First-principles data

gaseous RuEt⁻, triplet, anion of: ethylruthenium; ωB97X-D3(BJ); E_ZPE: 1.705 eV; lowest harmonic vibrational wavenumber: 194 cm-1; harmonic wavenumber of the highest-frequency mode: 3097 cm-1
gaseous Hf(NMe2)(OH)2⁻, singlet, anion of: (dimethylamido)dihydroxohafnium; ωB97X-D3(BJ); E_ZPE: 2.832 eV
gaseous S(O)H⁻, singlet, anion of: hydridooxosulfur; ωB97X-D3(BJ); E_ZPE: 0.268 eV
gaseous SiMe(SH)⁻, doublet, anion of: methyl(sulfanyl)silicon; ωB97X-D3(BJ); E_ZPE: 1.228 eV; lowest harmonic vibrational wavenumber: 166 cm-1; harmonic wavenumber of the highest-frequency mode: 3086 cm-1
gaseous SnMe2I, name: iododimethyltin; ωB97X-D3(BJ); E_ZPE: 1.977 eV
gaseous ZnCl(OH)⁻, doublet, anion of: chloro(hydroxo)zinc; ωB97X-D3(BJ); E_ZPE: 0.359 eV
gaseous NH2Br, name: bromoamine; ωB97X-D3(BJ); E_ZPE: 0.714 eV
gaseous AgCl(N2), name: chloro(dinitrogen)silver; ωB97X-D3(BJ); E_ZPE: 0.226 eV; lowest harmonic vibrational wavenumber: 60 cm-1; harmonic wavenumber of the highest-frequency mode: 2502 cm-1
gaseous SnH(vinyl)⁺, doublet, rearranged, cation of: hydrido(vinyl)tin; ωB97X-D3(BJ); E_ZPE: 1.431 eV; lowest harmonic vibrational wavenumber: 205 cm-1; harmonic wavenumber of the highest-frequency mode: 3251 cm-1
gaseous CH2FCH2, name: 2-fluoroethyl radical; ωB97X-D3(BJ); E_ZPE: 1.443 eV; lowest harmonic vibrational wavenumber: 129 cm-1; harmonic wavenumber of the highest-frequency mode: 3296 cm-1
gaseous CrO, name: chromium monoxide; ωB97X-D3(BJ); E_ZPE: 0.056 eV; ω_harm: 905 cm-1
gaseous OsF6, name: osmium hexafluoride; ωB97X-D3(BJ); E_ZPE: 0.348 eV; harmonic wavenumber of the highest-frequency mode: 766 cm-1